{"formula": "bare Ru(0001) surface", "case": "bis(ethylcyclopentadienyl)ruthenium adsorbed on a full inhibitor layer of CF3C2H4SH (bound by CF3C2H4SH → C3H4SF3* + ½ H2; 5.7 per nm²), 1.57 nm² cell", "xc": "r²SCAN+rVV10", "shortest distance from the molecule's H to an inhibitor's F [Å]": 2.51, "vertical position of the precursor's Ru atom relative to the topmost non-hydrogen atom of the unperturbed layer, positive above [Å]": 3.2, "Bader charge of the adsorbate [e]": 0.17}